Al$_2$B$_3$N$_4$P (Imm2) by DFT (PBEsol) => min. optical phonon freq. at Γ (imag. as negative) 209.5 1/cm
VCo3Al2 (P4/mmm) by SevenNet-0 (machine-learned potential) => min. optical phonon freq. at Γ (imag. as negative) 125.6 1/cm
TaNb$_2$W$_2$Mo (Cmmm) by hybrid DFT (HSE06) => min. optical phonon freq. at Γ (imag. as negative) 62.46 1/cm
La$_2$Ge$_2$Te (R$\bar{3}$m) by PET-OMat-S (machine-learned potential) => min. optical phonon freq. at Γ (imag. as negative) 83.62 1/cm
CuCdAlS3 (Cm), -1% biaxial strain in the (001) plane by hybrid DFT (HSE06) => min. optical phonon freq. at Γ (imag. as negative) 60.48 1/cm
SrCaTi$_2$N$_4$ (P4mm) by DFT (PBEsol) => min. optical phonon freq. at Γ (imag. as negative) 110.6 1/cm
SrCaAuZn (Amm2) by DFT (PBEsol) => min. optical phonon freq. at Γ (imag. as negative) 79.12 1/cm, electron-phonon interaction constant lambda 0.329, electron mean free path at room temperature 8.751 nm
YScIn$_2$N$_4$ (I4/mmm), pressurized to 8 GPa by DFT (r2SCAN) => min. optical phonon freq. at Γ (imag. as negative) 129.5 1/cm
PbO (P6$_3$/mmc), at the lattice parameters of BaO by PET-OMat-S (machine-learned potential) => min. optical phonon freq. at Γ (imag. as negative) -211.3 1/cm
CsBa$_2$TaO$_5$ (Immm) by DFT (r2SCAN) => min. optical phonon freq. at Γ (imag. as negative) 57.98 1/cm, average ε$_∞$ 3.984, n$_{avg}$ (long-wavelength limit, mean over directions) 1.996
trigonal BaSi$_2$ (P$\bar{3}$m1), -1.5% equibiaxial strain in (10$\bar{1}$0) by DFT (PBEsol) => min. optical phonon freq. at Γ (imag. as negative) 147.6 1/cm
PtS$_2$Cl$_2$ (C2/m) by rVV10 => min. optical phonon freq. at Γ (imag. as negative) 95.37 1/cm
MoHfFeAl (P4mm) by SevenNet-0 (machine-learned potential) => min. optical phonon freq. at Γ (imag. as negative) 100.8 1/cm
Ra4SrO5 (I4/m) by DFT (PBEsol) => min. optical phonon freq. at Γ (imag. as negative) -75.55 1/cm, average ε$_∞$ 4.380, n$_{avg}$ (long-wavelength limit, mean over directions) 2.093, refractive index difference n$_e$ − n$_o$ 0.009
RaPtBr$_6$ (R$\bar{3}$m) by DFT (PBEsol) => min. optical phonon freq. at Γ (imag. as negative) -34.09 1/cm
ZrGeSb (P4/nmm), +1% axial strain in the [001] direction by SevenNet-l3i5 (machine-learned potential) => min. optical phonon freq. at Γ (imag. as negative) 50.39 1/cm
Na$_2$CaGeCl$_6$ (R3), pressurized to 1 GPa by DFT (PBEsol) => min. optical phonon freq. at Γ (imag. as negative) 75.89 1/cm, average ε$_∞$ 3.381, n$_{avg}$ (long-wavelength limit, mean over directions) 1.839, refractive index difference n$_e$ − n$_o$ 0.005
CaLa$_2$Zn (P4/mmm), +1.6% equibiaxial strain in (100) by PET-OMat-S (machine-learned potential) => min. optical phonon freq. at Γ (imag. as negative) 70.38 1/cm
BaAgZn2 (Fm-3m) by MACE-MPA-0 (machine-learned potential) => min. optical phonon freq. at Γ (imag. as negative) 43.01 1/cm
Bi$_3$AsO$_4$F$_4$ (P1) by rVV10 => min. optical phonon freq. at Γ (imag. as negative) 53.41 1/cm
Zr$_2$B (R$\bar{3}$m) by PET-OMAD-S (machine-learned potential) => min. optical phonon freq. at Γ (imag. as negative) 46.51 1/cm
FeGa$_2$Se$_4$ (P$\bar{4}$2m) by MACE-MPA-0 (machine-learned potential) (remark: not the ground state) => min. optical phonon freq. at Γ (imag. as negative) 68.17 1/cm
HfPb$_2$ (Cmcm) by hybrid DFT (HSE06) => min. optical phonon freq. at Γ (imag. as negative) 38.68 1/cm
CaPdGa$_2$Sn (I4mm) by PET-OMat-S (machine-learned potential) => min. optical phonon freq. at Γ (imag. as negative) 62.05 1/cm